formula & symmetry & system & functional & remark & result \\
\hline
dissociative ionization of gas-phase WClBr₃ by electron impact to give WClBr₂⁺ + Br + 2e⁻ & - & - & B2GP-PLYP-D3(BJ)//ωB97X-D3(BJ) & not checked against measurements; a ground state's spin is unsure & thermochemical threshold energy at 0 K 11.35 eV \\
a-SiO₂ with 4.1 Si-CH₃ groups/nm² & - & etch step (*O)2Si(CH3)2 + HF(g) + NH3(g) → (*O)2SiF(CH3) + CH4(g) + NH3(g) (HF replacing CH3, with NH3 as the proton's relay), site: Si, initial bonds: O 1.64 Å, O 1.65 Å, C 1.84 Å, C 1.85 Å, bond broken: 1.84 Å, cell area: 1.45 nm² & r2SCAN+rVV10 & not checked against measurements; may include the release of crowding strain; one patch of a glass that a learned potential made; one site of one small amorphous model & reaction energy (from the separated reactants to the separated products) -1.99 eV; reaction energy (from the separated reactants to the adsorbed products, before desorption) -2.42 eV \\
cubic BAs & F-43m & boron-site nickel, defect charge -1, spin moment 2 μB, concentration 1·10²⁰ cm⁻³, neglecting scattering by free electrons and holes & PBEsol (partly with r2SCAN force constants) + T-matrix and Boltzmann transport & the same calculation in r2SCAN missed its lab check on dopants that give free carriers; leaves out scattering by the defect's spin or reorientation; from a small supercell, whose images affect the defect strongly; sensitive to a small gap between the defect's levels & lattice thermal conductivity at 300 K (with only the defect's mass change) 303 W/(m K); lattice thermal conductivity at 300 K (with only the defect's force-constant change) 98.2 W/(m K) \\
free-standing HfO₂ slab (parent phase: polar orthorhombic Pca21, orientation: (110), cation layers: 8) & - & polar axis: c, adsorbates: none & r2SCAN+rVV10 & not checked against measurements & surface energy (mean of both faces) 2.07 J/m2; energy relative to the bulk monoclinic (P21/c) phase 635.0 meV per cation; energy of the crystal that it was cut from relative to the bulk monoclinic (P21/c) phase 44.8 meV per cation; magnitude of the difference between its faces' vacuum levels 0.00 eV \\
fluorine–krypton neutral-atom pair in isolation & - & lowest-lying state found, unrestricted orbitals & scalar-relativistic r2SCAN & - & net number of unpaired spins (1 Å apart) 1; net number of unpaired spins (1.1 Å apart) 1; net number of unpaired spins (1.2 Å apart) 1; net number of unpaired spins (1.3 Å apart) 1; net number of unpaired spins (1.4 Å apart) 1; net number of unpaired spins (1.5 Å apart) 1 \\
O-doped GaN (P63mc, 6.25% of N sites substituted, 2.7×10²¹ cm⁻³) & - & neutral dopants arranged periodically, fixed undoped r2SCAN cell, without spin-orbit interaction & LAK on r2SCAN geometries & the same calculation in HSE06 missed its lab check & computed change in the band gap on doping (between the host-like band edges) -0.348 eV \\
intermediate in the aqueous oxidation of the Si-H bond of Si(OSiH3)3-H (a cluster model of silicon's native oxide) by H2O2 with HF & - & 3 further explicit waters, etchant at 1 mol/L, its parts already together, multistep oxidation; at this point: adduct & B3LYP-D4/C-PCM & - & Si-H distance (bond to the leaving group) 1.481 Å \\
cubic NiSi₂ & Fm-3m & isolated 3.05 nm thick (110) slab, thickness 16 ML, temperature 300 K, current direction [001] & PBEsol on rescaled r2SCAN geometries & not checked against measurements & ballistic conductance per width (Fermi level shifted by -0.2 eV) 17.8 G₀/nm; ballistic conductance per width (Fermi level shifted by -0.1 eV) 18.5 G₀/nm; ballistic conductance per width (Fermi level shifted by +0.1 eV) 21.1 G₀/nm; ballistic conductance per width (Fermi level shifted by +0.2 eV) 23.4 G₀/nm \\
the reaction Ru(CH2CHCH2)* + O* → Ru(CH2CHCH)* + OH* on Ru(0001) & - & - & rev-vdW-DF2 & this method missed its lab check & activation barrier from the separately adsorbed reactants 1.59 eV \\
h-BN-like bulk AlN (layers kept flat) with 8.33% cation-site Mg and 8.33% anion-site O substitution & - & cell and ions relaxed to zero stress, single Al₄₄Mg₄N₄₄O₄ SQS cell & LDA & not checked against measurements & energy relative to the wurtzite phase 144.8 meV per formula unit \\
bare C54-TiSi2(001) & - & Al atom (bonded to 3 Cl, and to 2 Si and 2 Ti of the surface) of intact adsorbed AlCl3, coverage 0.64 per nm² & r2SCAN ΔSCF on r2SCAN+rVV10 geometries & its lab check passed, but had no case like this; the thin slab distorts; the surface is metastable, as it has a lower form; its calibration, in a metal, may not carry over; at best metastable, as a reacted form is lower; a bond of the surface opens & core-level Al 2p3/2 binding energy (from the Fermi level, calibrated to one measured line) 74.37 eV \\
La,Ga-codoped polar orthorhombic (Pca2_1) Hf₀.₅Zr₀.₅O₂ with La on 6.25% and Ga on 6.25% of the cation sites and compensating vacancies on 3.12% of the O sites & - & cell and ions relaxed to zero stress, single Hf₁₄Zr₁₄La₂Ga₂O₆₂ SQS cell & HSE06 & not checked against measurements & Hill bulk modulus 189 GPa; Hill shear modulus 91 GPa \\
gas-phase dissociative ionization e⁻ + GaBr3(PMe3) → GaBr3⁺ + PMe3 + 2 e⁻ & - & - & r2SCAN-D4//ωB97X-D3(BJ) & not checked against measurements & thermochemical threshold energy at 0 K 11.79 eV \\
appearance of H⁺ from gaseous SiH₂BrI under electron impact (co-products: SiHBrI + 2 e⁻) & - & - & B2GP-PLYP-D3(BJ)//ωB97X-D3(BJ) & not checked against measurements & thermochemical threshold energy at 0 K 17.21 eV \\
β-Si₃N₄(0001) terminated with 6.0 NH₂ and 6.0 NH groups per nm² & - & reaction N-SiH2(NHtBu)* + NH3 → N-SiH2(NH2)* + tBuNH2 (co-reactant's ligand exchange; following N-H* + SiH2(NHtBu)2 → N-SiH2(NHtBu)* + tBuNH2; the grafted Si is bonded to one NH of the surface), 1.50 nm² surface cell & r2SCAN+rVV10 & - & Bader charge of the reacting Si atom at the transition state 3.03 e; Bader charge of the reacting H atom at the transition state 0.50 e \\
am-InGaZnO₄ & - & O atom (of a hydroxyl; neighbours Zn at 2.04 Å (which has 5 O), Ga at 2.17 Å (6 O), In at 2.32 Å (6 O); H at 0.986 Å; 0.99 Å from the defect) at interstitial H (charge +1; as a hydroxyl; nearest metals Zn at 2.2 Å, In at 2.6 Å, Ga at 2.7 Å, In at 2.8 Å and Ga at 2.9 Å), 1 eV smearing, energy calibration from the experimental ZnO peak position & LAK with a full core hole on r2SCAN geometries & such values missed their lab check; a learned potential made the glass & onset of the O K-edge absorption (where the cross-section reaches 0.25 Mb) 533.72 eV; centroid of the O K-edge absorption (over 528 to 548 eV) 539.17 eV; peak energy of the O K-edge absorption (1st of 2 peaks) 536.9 eV; peak energy of the O K-edge absorption (2nd of 2 peaks) 539.9 eV \\